{"compound": "Ca2MnNi3As4", "space_group": "C222", "system": "Bi substituting for As (site 1 of 3), 1 in 12", "method": "LDA", "DOS within ~0.4 eV of EF [states/eV per atom]": 0.504, "spin polarisation of the electronic states near the Fermi level [%]": 5.43, "cell spin magnetic moment [Bohr magnetons]": 10.49, "maximum site-projected spin moment [Bohr magnetons]": 3.553}
{"compound": "Ag5Al7", "space_group": "Pm", "method": "r2SCAN", "DOS within ~0.4 eV of EF [states/eV per atom]": 0.302}